DFT results

Ba2Ag2Au15 (R-3m, No. 166); r2SCAN meta-GGA; field gradient Vzz (Ba) 6.47 ×10²¹ V/m²; field gradient's asymmetry (Ba) 0.00; quadrupole coupling size (Ba) 36.9 MHz; highest NQR line (Ba) 18.5 MHz; field gradient Vzz (Ag) 5.41 ×10²¹ V/m²; field gradient's asymmetry (Ag) 0.00
TiMnGa2 (P4/mmm); r2SCAN meta-GGA; field gradient Vzz (Ti) 2.32 ×10²¹ V/m²; field gradient's asymmetry (Ti) 0.00; quadrupole coupling size (Ti) 13.9 MHz; highest NQR line (Ti) 2.97 MHz; field gradient Vzz (Mn) 3.09 ×10²¹ V/m²; field gradient's asymmetry (Mn) 0.00
NaTl3F6 (Fm-3m, No. 225); r2SCAN meta-GGA; field gradient Vzz (Na) 0.00 ×10²¹ V/m²; field gradient Vzz (F) 8.13 ×10²¹ V/m²; field gradient's asymmetry (F) 0.00
SrAcTcN4 (P2_1/m, No. 11); r2SCAN meta-GGA; field gradient Vzz (Tc) -5.80 ×10²¹ V/m²; field gradient's asymmetry (Tc) 0.30; quadrupole coupling size (Tc) 18.1 MHz; highest NQR line (Tc) 2.99 MHz
KZnP3O9 (R3); r2SCAN meta-GGA; field gradient Vzz (K) -2.67 ×10²¹ V/m²; field gradient's asymmetry (K) 0.00; quadrupole coupling size (K) 3.90 MHz; highest NQR line (K) 1.95 MHz; field gradient Vzz (Zn) 0.41 ×10²¹ V/m²; field gradient's asymmetry (Zn) 0.00
MgNiGe2O6 (C2/c, No. 15); r2SCAN+U; field gradient Vzz (Mg) -1.79 ×10²¹ V/m²; field gradient's asymmetry (Mg) 0.14; quadrupole coupling size (Mg) 8.60 MHz; highest NQR line (Mg) 2.57 MHz; field gradient Vzz (Ni) -0.31 ×10²¹ V/m²; field gradient's asymmetry (Ni) 0.67
Cs2PbZnO4 (I-4); r2SCAN meta-GGA; field gradient Vzz (Pb) 8.82 ×10²¹ V/m²; field gradient's asymmetry (Pb) 0.00; field gradient Vzz (Zn) 3.19 ×10²¹ V/m²; field gradient's asymmetry (Zn) 0.00; quadrupole coupling size (Zn) 9.40 MHz; highest NQR line (Zn) 2.82 MHz
GaS (R-3m, No. 166); r2SCAN+rVV10; field gradient Vzz (Ga) -8.57 ×10²¹ V/m²; field gradient's asymmetry (Ga) 0.00; quadrupole coupling size (Ga) 35.4 MHz; highest NQR line (Ga) 17.7 MHz; field gradient Vzz (S) -6.05 ×10²¹ V/m²; field gradient's asymmetry (S) 0.00
Y3In3TiTe8 (R-3m); r2SCAN+rVV10; field gradient Vzz (Ti) -4.80 ×10²¹ V/m²; field gradient's asymmetry (Ti) 0.64; quadrupole coupling size (Ti) 28.7 MHz; highest NQR line (Ti) 5.88 MHz
Sr2Ni2Ge (C2/c); r2SCAN meta-GGA; field gradient Vzz (Sr) 7.04 ×10²¹ V/m²; field gradient's asymmetry (Sr) 0.89; quadrupole coupling size (Sr) 51.9 MHz; highest NQR line (Sr) 8.07 MHz; field gradient Vzz (Ni) 3.39 ×10²¹ V/m²; field gradient's asymmetry (Ni) 0.34
ZnMn2O4 (I4_1/a, No. 88); r2SCAN+U; field gradient Vzz (Zn) 0.41 ×10²¹ V/m²; field gradient's asymmetry (Zn) 0.00; quadrupole coupling size (Zn) 1.20 MHz; highest NQR line (Zn) 0.359 MHz; field gradient Vzz (Mn) -2.72 ×10²¹ V/m²; field gradient's asymmetry (Mn) 0.78
BaGeSi (Pmmm, No. 47); r2SCAN meta-GGA; field gradient Vzz (Ge) -5.71 ×10²¹ V/m²; field gradient's asymmetry (Ge) 0.43; quadrupole coupling size (Ge) 27.1 MHz; highest NQR line (Ge) 4.44 MHz; field gradient Vzz (Si) 1.53 ×10²¹ V/m²; field gradient's asymmetry (Si) 0.17